Computed values

compound & space group & system & method & remark & A$_{iso}$(¹⁷⁷Hf) [MHz] & ¹⁷⁷Hf dipolar HFC A$_{dip}$ (A∥ = A$_{iso}$ + 2A_dip) [MHz] \\
\hline
o-hafnia & Pca2$_{1}$ & lanthanum dopant on a hafnium site next to a tantalum dopant on a hafnium site (La$_{Hf}$–Ta$_{Hf}$), charge -1, spin 1/2, about C1 symmetry, nucleus: Hf with 7 O at 2.03 to 2.27 Å, 3.43 Å from the atom with the most spin & r2SCAN on HSE06 geometries & hardly checked against measurements for such a metal; the electron may be partly the host's own; the isotropic part lacks core polarization & 5.58 & 0.17 \\
ordered Hf$_{0.5}$Zr$_{0.5}$O$_{2}$ & Pc & fluorine dopant on an oxygen site next to an yttrium dopant on a hafnium site (F$_{O}$–Y$_{Hf}$), polar orthorhombic phase, Hf and Zr in alternate (001) planes, charge +1, spin 1/2, on the O site with 2 Hf and 1 Zr at a mean 2.11 Å, about C1 symmetry, nucleus: Hf with 7 O at 2.00 to 2.25 Å, 3.13 Å from the atom with the most spin & r2SCAN on HSE06 geometries & a lower, rearranged state exists; the isotropic part lacks core polarization & -6.28 & 0.23 \\
hafnium orthosilicate & I4$_{1}$/amd & boron dopant on a silicon site next to an oxygen vacancy (B$_{Si}$–V$_{O}$), charge +2, spin 1/2, about Cs symmetry, nucleus: Hf with 8 O at 2.10 to 2.31 Å, 4.07 Å from the atom with the most spin & HSE06 hybrid DFT & the isotropic part lacks core polarization & -8.20 & 0.87 \\